Calculated properties

According to r²SCAN, beta-thorium disilicide(112̄0) surface has an E_vac − EF of 3.70 eV.

At the r²SCAN level, monoclinic iron germanide(312̄) surface shows an E_vac − EF of 4.58 eV.